Computed values

S→Ru substitution (S in place of Ru) at the Σ3 (111)[1-10] symmetric tilt GB in CsCl-structure RuAl, substituting for Ru 1.2 Å from the boundary plane, one solute atom per 0.62 nm² by r²SCAN (remark: not checked against measurements) → ΔE_seg from a substitutional site in bulk RuAl (negative = attractive) -1.33 eV